{"compound": "orthorhombic Zr2HfSiO8", "space_group": "Cmmm, No. 65", "method": "PBE", "theoretical band gap [eV]": 2.5}
{"compound": "monoclinic Pt2Pd2GeSi3", "space_group": "Pm, No. 6", "system": "+3% uniaxial strain along [001]", "method": "LAK", "density of states within about 0.4 eV of the Fermi level [states/eV per atom]": 0.263}
{"compound": "trigonal InAl2As2P", "space_group": "P3m1, No. 156", "method": "HSE06+D3(BJ)", "theoretical smallest direct gap [eV]": 2.261}
{"compound": "orthorhombic RuV2NbO8", "space_group": "Cmmm, No. 65", "method": "PBEsol", "net moment [μB per atom]": 0.0}
{"compound": "tetragonal HfTiZr2O8", "space_group": "I-42m, No. 121", "system": "-1.5% biaxial strain in the (110) plane", "method": "PBE", "volume [Å³ per atom]": 11}
{"compound": "h-boron nitride", "system": "+3% uniaxial strain along [11-20], other dimensions held", "method": "GFN1-xTB (tight binding)", "energy relative to the unstrained cell [meV/atom]": 20.50, "uniaxial stress, positive in tension [GPa]": 23.14}
{"compound": "Ca2PBr", "space_group": "P-6m2", "method": "PBEsol", "shear modulus (Hill average) [GPa]": 11.53, "Young's modulus (Hill average) [GPa]": 31.33, "elastic constant C11 [GPa]": 46.76, "elastic constant C12 [GPa]": 41.87, "elastic constant C13 [GPa]": 9.39}
{"compound": "hexagonal gadolinium sesquioxide", "space_group": "P-3m1, No. 164", "method": "SCAN", "largest spin moment on one atom [μB]": 6.833}
{"compound": "orthorhombic Bi2Al4O9", "space_group": "Pbam, No. 55", "system": "-1% biaxial strain in the (001) plane", "method": "PBE0@PBE", "theoretical band gap [eV]": 4.7}
{"compound": "K2AgF3", "space_group": "P-3m1", "method": "PBE", "theoretical smallest direct gap [eV]": 2.152}
{"compound": "HfNbV2O8", "space_group": "C2/m", "system": "no spin", "method": "LDA", "remark": "doubtful", "density of states within about 0.4 eV of the Fermi level [states/eV per atom]": 0.791}
{"compound": "tetragonal CuIn3", "space_group": "I4/mmm, No. 139", "method": "PBEsol", "density of states within about 0.2 eV of the Fermi level [states/eV per atom]": 0.417, "mean Fermi velocity [10⁵ m/s]": 12.73}